First-principles data

Task: estimate the PBEsol result for MnPtNi2 (Pmm2) (under biaxial strain of +1% in the (001) plane).
Answer: first-shell Mn bond distance (max.) 2.727 Å and ε_zz (z normal to the (001) plane) -0.925 %